First-principles data

| Crystal | Space group | Case | Theory | Result |
|---|---|---|---|---|
| CoHfSnO₆ | No. 33 | - | r²SCAN+U+rVV10 | density 7.79 g/cm³; energy above competing phases 136 meV/atom |
| PtWCl₆ | No. 12 | - | r²SCAN+rVV10 | density 5.06 g/cm³; energy above competing phases 83 meV/atom; cohesive energy 3.69 eV/atom |
| YMgZrN₃ | No. 63 | - | DFT-r2SCAN | density 4.89 g/cm³; energy above competing phases 436 meV/atom; cohesive energy 5.60 eV/atom |
| Ir₂O₃F | No. 150 | - | DFT-r2SCAN | density 11.41 g/cm³; energy above competing phases 178 meV/atom; cohesive energy 4.82 eV/atom; states at Fermi level 0.48 per eV per atom |
| ErCoO3 | Pnma | - | r²SCAN+rVV10 | density 9.16 g/cm³; energy above competing phases -30 meV/atom |
| Au₂RuO₅ | No. 14 | - | DFT-r2SCAN | density 9.80 g/cm³; energy above competing phases 56 meV/atom; cohesive energy 3.90 eV/atom; states at Fermi level 0.12 per eV per atom |
| Ti3Cr2Mn3C3 | P4/mmm | - | DFT-PBEsol | density 6.41 g/cm³; energy above competing phases 64 meV/atom; states at Fermi level 0.61 per eV per atom |
| Ru₂Cu₄Si | No. 36 | - | DFT-r2SCAN | density 9.46 g/cm³; energy above competing phases 57 meV/atom; cohesive energy 4.82 eV/atom; states at Fermi level 0.53 per eV per atom |
| TaMoMn2Fe2Al2 | R-3m | - | DFT-r2SCAN | density 8.47 g/cm³; cohesive energy 4.73 eV/atom; states at Fermi level 0.587 per eV per atom |
| MoB₂O₆ | No. 8 | - | DFT-r2SCAN | density 2.99 g/cm³; cohesive energy 6.17 eV/atom |
| FeTh2N4 | I4/mmm | - | DFT-PBEsol | density 11.02 g/cm³; energy above competing phases -10 meV/atom; states at Fermi level 0.30 per eV per atom |
| CoBi₃ | No. 13 | spin-unpolarized | r²SCAN+rVV10 | density 10.31 g/cm³; cohesive energy 2.89 eV/atom; states at Fermi level 0.839 per eV per atom |
| Cr₂InSi | No. 38 | - | DFT-r2SCAN | density 5.62 g/cm³; energy above competing phases 311 meV/atom; cohesive energy 3.35 eV/atom; states at Fermi level 0.52 per eV per atom |
| CrAgAl₂ | No. 6 | - | DFT-r2SCAN | density 5.66 g/cm³; cohesive energy 3.41 eV/atom; states at Fermi level 0.277 per eV per atom |
| LaSbTe₃ | No. 129 | - | r²SCAN+rVV10 | density 6.49 g/cm³; energy above competing phases 159 meV/atom; cohesive energy 3.78 eV/atom; states at Fermi level 0.27 per eV per atom |
| MnPoO₃ | No. 148 | - | r²SCAN+U | density 7.01 g/cm³; energy above competing phases 126 meV/atom |
| LaBi3O6 | Cmcm | - | r²SCAN+rVV10 | density 8.16 g/cm³; cohesive energy 4.84 eV/atom |
| CrFe₂P₃ | No. 62 | - | DFT-r2SCAN | density 5.89 g/cm³; energy above competing phases 47 meV/atom; cohesive energy 4.27 eV/atom; states at Fermi level 0.11 per eV per atom |
| ordered RbLa₃Sn₀.₅Ge₀.₅Te₃ | No. 225 | - | r²SCAN+rVV10 | density 5.73 g/cm³; cohesive energy 4.60 eV/atom; states at Fermi level 0.054 per eV per atom |
| MgVO₂ | No. 166 | - | DFT-r2SCAN | density 4.67 g/cm³; energy above competing phases 17 meV/atom; cohesive energy 5.62 eV/atom |
| Li₂VN₂ | No. 137 | - | DFT-r2SCAN | density 3.21 g/cm³; energy above competing phases 189 meV/atom; cohesive energy 4.36 eV/atom; states at Fermi level 0.20 per eV per atom |
| Al₂RhSe₅ | No. 63 | - | r²SCAN+rVV10 | density 4.67 g/cm³; energy above competing phases 106 meV/atom; cohesive energy 4.07 eV/atom; states at Fermi level 0.19 per eV per atom |
| Ti₄CoIr | No. 109 | - | DFT-r2SCAN | density 7.94 g/cm³; energy above competing phases 71 meV/atom; cohesive energy 5.57 eV/atom; states at Fermi level 0.74 per eV per atom |
| TiRuO₄ | No. 14 | - | r²SCAN+U | density 5.56 g/cm³; energy above competing phases 31 meV/atom |